TaWSi4 (space group No. 12), Bi_Si center (next to 5 Si, 4 Ta and 1 W), 1 in 24 by HSE06 => substitution energy 3.32 eV
MgCd2Hg4Te7 (space group No. 1), Al_Hg center (site 2 of 4), 1 in 8 by rev-vdW-DF2 (remark: doubtful: it includes the strain energy of another functional's geometry) => substitution energy -0.39 eV